compound; space group; system; experimental value; method; remark; result
tetragonal Si2 V2 W1 (100); P4/mbm; 16.1 Å thick film; -; HSE06 hybrid DFT; doubtful: it includes the strain energy of another functional's geometry; E_surf 2.59 J/m2
rhombohedral Ac1 Cs1 S2; R3m; neutral Ac_Cs, 28-site supercell; -; DFT (PBEsol); doubtful: the moment doesn't fit the electron count, so bands are partly filled on this k-mesh; "M_tot per cell 1.25 Bohr magnetons; highest spin moment of any atom 0.178 Bohr magnetons"
inverse Heusler CrFe2Ga; -; -; CrFe2Ga (L2_1, Fm-3m): saturation moment per atom 0.65 μB; r2SCAN meta-GGA; -; magnetic moment 1.88 Bohr magnetons per atom
Ni5GeS2; I4/mmm; O substituting for S, 1 in 8; -; r2SCAN meta-GGA; doubtful: the cells may be in different spin or electronic states, so their differences needn't come from the stated change; "electronic DOS in a window of about ±0.4 eV centered on the Fermi energy 0.507 states/eV per atom; M_tot per cell 5.535 Bohr magnetons"
rhombohedral Cd1 In1 P1 S1 (11-20); R3m; 8.3 Å thick film; -; HSE06 hybrid DFT; -; calculated minimum direct energy gap 2.346 eV
orthorhombic As3 Rb2; Fmmm; neutral v_Rb (8-fold site), 30-site supercell; -; AM05; -; "calculated largest spacing between adjacent energy levels near the Fermi level 0.556 eV; calculated gap between the highest occupied and lowest unoccupied levels 0.000 eV"
ordered SnS1.5Te0.5; -; neutral v_S (site 1 of 2) in a sheet, 36-site supercell; -; DFT (PBEsol); -; work function Φ 5.06 eV
monoclinic La1 Mg9 Sc2; C2/m; neutral v_Sc, relative to the pure elements, supercell of 36 atoms; -; HSE06 hybrid DFT; doubtful: it includes the strain energy of another functional's geometry; energy of formation 1.74 eV
triclinic ordered PtSe1.2Te0.8; P-1; -; -; r²SCAN+SOC; -; electronic DOS in a window of about ±0.4 eV centered on the Fermi energy 0.304 states/eV per atom
orthorhombic Au1 Ca1 Ga1 In1 (010); Cmc21; 10.5 Å thick film; -; r2SCAN meta-GGA; -; "mean NN distance 2.814 Å; height difference between the highest and lowest nuclei in the film 8.644 Å; shortest interatomic contact 2.649 Å"
monoclinic ordered GeS0.375Te0.625; Cm; neutral v_Te (site 3 of 3), 32-site supercell; -; r²SCAN0; doubtful; "calculated largest spacing between adjacent energy levels near the Fermi level 1.368 eV; calculated gap between the highest occupied and lowest unoccupied levels 1.368 eV"
tetragonal Cu1 Pd2 Sn1; P4/mmm; neutral v_Sn, 32-site supercell; -; HSE06 hybrid DFT; doubtful: the average over energy may be far from the value at the Fermi level itself, and can even change the other way; electronic DOS in a window of about ±0.4 eV centered on the Fermi energy 0.258 states/eV per atom
orthorhombic Ge2 Si2 Ta1 Ti3; Pmm2; Zr_Ta, substituted fraction x = 1/4; -; r2SCAN meta-GGA; -; "lattice parameter along the a axis 3.659 Å; unit-cell parameter b 4.568 Å; c lattice constant 7.497 Å; mean dopant–neighbour distance over the 12 closest atoms 2.904 Å; volume change per atom 1.214 %"
monoclinic Co2 Fe3 Ni7; Pm; Zn_Ni (site 3 of 4), substituted fraction x = 1/14; -; DFT (PBEsol); -; "lattice parameter along the a axis 4.950 Å; unit-cell parameter b 3.486 Å; c lattice constant 7.800 Å; mean dopant–neighbour distance over the 12 closest atoms 2.500 Å; volume change per atom 0.875 %"
orthorhombic Be1 P2 Si1; Pmn21; -; -; rSCAN; -; effective mass of electrons 0.34 m₀
tetragonal Al2 Cu5 Ga1 (100); I4/mmm; 4.2 Å thick film; -; HSE06 hybrid DFT; -; work function Φ 4.70 eV
cubic Ho1 In3 (111); Pm-3m; 5.3 Å thick film; -; DFT (PBEsol); -; "electron spin polarization in an energy window around E_F -76.63 %; highest spin moment of any atom 3.463 Bohr magnetons"
orthorhombic C3 Ge3 Si5 Sn1; Pmm2; B_C (site 1 of 3), substituted fraction x = 1/12; -; DFT (PBEsol); -; ΔE_sub -0.95 eV
monoclinic F1 La1 O4 Te1 (110); C2/m; 11.8 Å thick film; -; r²SCAN+D3(BJ)-ATM; -; conduction band minimum below the vacuum level 5.18 eV
orthorhombic B2 Fe5 Hf1; Immm; neutral v_B, 24-site supercell; -; PBEsol+DMFT; -; "largest local d moment surviving at long times in the paramagnet 1.688 Bohr magnetons; maximum instantaneous local moment of a d shell 2.264 Bohr magnetons"
MgTaRh2; I4/mmm; (100) surface, 4.2 Å film; -; HISS; doubtful: it includes the strain energy of another functional's geometry; E_surf 2.01 J/m2
hexagonal Al1 C2 Ga1 Ta4; P-6m2; P_C, substituted fraction x = 1/8; -; DFT (PBEsol); doubtful; ΔE_sub 2.28 eV
Cs3La3Te5S; Cm; -; -; N12-SX; -; calculated E_gap 2.37 eV
tetragonal As4 Ca2 Mn1 Pd3; P-4m2; neutral Pd_As (site 2 of 3), relative to the pure elements, supercell of 30 atoms; -; r2SCAN meta-GGA; -; energy of formation 0.30 eV
CaFe2BiO6; R3; Mn substituting for Fe (site 2 of 2), 12.5% Mn; -; DFT (PBEsol); -; "electronic DOS in a window of about ±0.4 eV centered on the Fermi energy 0.423 states/eV per atom; electron spin polarization in an energy window around E_F -43.98 %; M_tot per cell 25.24 Bohr magnetons; highest spin moment of any atom 2.728 Bohr magnetons"
triclinic Mg1 Pb7 Se8; P-1; neutral v_Se (site 2 of 4), relative to the pure elements, supercell of 32 atoms; -; r²SCAN+rVV10; doubtful: it includes the strain energy of another functional's geometry; energy of formation 2.67 eV
Ti2ZrMoSe8; C2/m; sheet, 1 layer; -; rVV10; -; energy of cleavage 0.45 J/m2
monoclinic Ca2 Hf1 N4 Ta1; P2/m; neutral v_Hf, relative to the pure elements, supercell of 32 atoms; -; MACE-MPA-0 (machine-learned potential); -; energy of formation 4.74 eV
monoclinic Pb6 S2 Se3 Te1; C2/m; -; -; DFT (PBEsol); -; calculated gap between the highest occupied and lowest unoccupied levels 0.137 eV
cubic Mo3 N1 Pt2; P4132; -; -; HSE06 hybrid DFT; -; calculated gap between the highest occupied and lowest unoccupied levels 0.000 eV
MnNi2; I41/amd; (001) surface, 21.5 Å film; -; HSEsol; doubtful: it includes the strain energy of another functional's geometry; E_surf 1.63 J/m2
tetragonal Al2 Ga1 Mn1 (100); I4/mmm; 3.7 Å thick film; -; PBEsol+SOC; -; "electronic DOS in a window of about ±0.2 eV centered on the Fermi energy 0.781 states/eV per atom; highest spin moment of any atom 1.375 Bohr magnetons; maximum on-site orbital magnetic moment (absolute value) 0.040 Bohr magnetons"